Q: What does SCAN give for ZnCaGeH (P4/nmm) (on the lattice of CaNiGeH)?
A: The theoretical band gap is 0.00 eV.

Task: estimate the r2SCAN result for Mg3Pt2Rh (P4/mmm).
Answer: formation energy -0.78 eV/atom

Q: What does PBEsol give for BaZrCu (P4/nmm) (on the lattice of BaZrPt)?
A: The resistivity from phonons at 300 K (in the basal plane) is 75.76 μΩ cm, the resistivity from phonons at 300 K (along c) is 169.1 μΩ cm, the electron-phonon coupling constant λ is 0.820 and the electrons' mean free path at 300 K is 1.821 nm.

Task: estimate the PET-MAD-S 1.6 (machine-learned potential) result for AlTa2C (R-3m).
Answer: volume 14.3 Å³/atom